Ba₄ZnTiTa₂O₁₂ in I4₁/amd, tetragonal was studied in r²SCAN, where its calculated band gap equals 2.55 eV.
PdV₂Se₆ in C2/m, monoclinic was studied in r2SCAN+rVV10, where its resistivity times mean free path along worst axis equals 327 ×10⁻¹⁶ Ω m².
TiSnF₆ in C2/m, monoclinic was studied in r²SCAN, where its mean Bader basin volume (Ti) equals 6.5 Å³, its mean Bader basin volume (Sn) equals 20.5 Å³ and its mean Bader basin volume (F) equals 16.7 Å³.
Ti₂Mn₃Co in R3̄m, rhombohedral was studied in r²SCAN, where its plasma frequency equals 3.33 eV, its rms Fermi velocity equals 2.80 ×10⁵ m/s, its resistivity times mean free path equals 14.7 ×10⁻¹⁶ Ω m², its lowest plasma frequency equals 3.23 eV, its highest plasma frequency equals 3.52 eV and its resistivity times mean free path along best axis equals 14.1 ×10⁻¹⁶ Ω m².
Ag₂SbPS₄ in Cm, monoclinic was studied in r²SCAN, where its density equals 4.43 g/cm³.
LiInSnCl₆ in P3̄1c, trigonal was studied in r2SCAN + SOC, where its valence spin splitting equals 0.00 meV, its valence spin splitting coefficient α equals 0.00 eV Å, its conduction spin splitting equals 0.00 meV and its conduction spin splitting coefficient α equals 0.00 eV Å.
SrScNpO₆ in P3̄1c, trigonal was studied in r2SCAN shifted to the HSE06 gap, where its refractive index at 589 nm (across c) equals 2.15 and its refractive index at 589 nm (along c) equals 1.97.
zinc blende mercury(II) selenide was studied in HSE, where its calculated band gap with spin-orbit coupling equals 0.00 eV. In the lab, it shows a band gap of 0.0 eV (zero-gap material).
Sc₃BiSb₂ in Immm, orthorhombic was studied in r2SCAN+rVV10, where its formation energy equals -1.04 eV per atom.
Within HSE, MnBr₄ in P2/c, monoclinic is found to have a calculated least direct gap of 0.69 eV.
Pd₄AgSn in C2/m, monoclinic was studied in r²SCAN, where its states at the Fermi level equals 0.38 per eV per atom.
Lu2PuO6 in Immm was studied in r²SCAN, where its energy above hull equals 45 meV/atom, its cohesive energy equals 6.55 eV/atom, its density equals 10.62 g/cm³ and its formation energy with spin-orbit coupling equals -3.380 eV/atom.
Ca₃Al₃NbSi₂O₁₄ in P321, trigonal was studied in HSE, where its calculated least direct gap equals 5.68 eV and its calculated band gap with spin-orbit coupling equals 5.59 eV.
UOSeBr in R3m, rhombohedral was studied in r2SCAN+rVV10, where its hole mass (in the ab plane) equals 6.3 m_e and its hole mass (along c) equals 17 m_e.
Within r²SCAN, LaMg₂PtSi in I4mm, tetragonal (remark: metallic, and in good metals electrons carry most of the heat) is found to have a bulk over shear modulus of 2.15, a longitudinal sound speed of 4.50 km/s, a transverse sound speed of 2.41 km/s, a mean sound speed of 2.70 km/s, a Debye temperature of 288 K and a minimum lattice thermal conductivity of 0.67 W/(m K).
BaGa2HfCl8 in P2/m was studied in r2SCAN+rVV10, where its hole density of states mass equals 1.4 m_e, its effective density of valence states at 300 K equals 4.2e+19 per cm³ and its distance to the next valence band equals 0.48 eV.